Calculated properties

OFR2 predicts that Sn₃ZnAu₃(112̄0) surface [R3̄, #148] (7.9 Å thick) (remark: doubtful) has a density of electronic states g(E) within roughly 0.2 eV on either side of the Fermi level of 0.387 states/eV per atom.

DFT-PBEsol gives P-site Se in a sheet of CaPS₃ (1/6 substitution) a net spin magnetization integrated over the cell of 1 μ_B.

rMS-RPBEl gives neutral antisite Sc on the Au sublattice (8-fold site) in Au₄RhSc₅ [P4/mmm, #123] (vs. pure elements, 40 atoms/cell) (remark: doubtful: it includes the strain energy of another functional's geometry) a defect formation energy of 2.3 eV.

MACE-MPA-0+D3(BJ) (machine-learned potential) gives N-site O (next to 5 Al and 1 Ga) in Al₂GaN₃ [P4/nmm, #129] (1/24 substitution) a substitution energy E_sub of -2.5 eV.

hybrid DFT (HSE06) predicts that Fe₄YSi₂(1 0 0) surface [P4₂/mnm, #136] (7.0 Å thick) (remark: doubtful) has a work function of 4.5 eV.

HSE06@PBE gives AlGaIn₆N₈ [P3m1, #156] a calculated width of the largest electronic gap close to EF of 1.316 eV and a calculated electronic gap between occupied and empty levels of 1.316 eV.

HSE12 predicts that Sr₂SbBr(1 0 1) surface [I4₁/amd, #141] (11.6 Å thick) has an E_vac − E_CBM of 1.5 eV.

DFT (r2SCAN) predicts that SrMg2Rh [Cmcm] has a volume of 25 Å^3/atom.

r2SCAN+rVV10 predicts that MnMgRbCl₆ [C2, #5] has a calculated band gap of 0.7 eV.

DFT (r2SCAN) gives the (0001) surface of VCo3 [R-3m] (19.9 Å film) (remark: doubtful) a work function of 5.0 eV.

DFT (r2SCAN) predicts that Cu₂Ni₃ [R3̄m, #166] has a total magnetic moment per atom of 0.4 μB per atom.

DFT (LDA) gives FeNi2 [I4/mmm] (remark: doubtful: it includes the strain energy of another functional's geometry) a heat of formation of 0.0 eV per atom.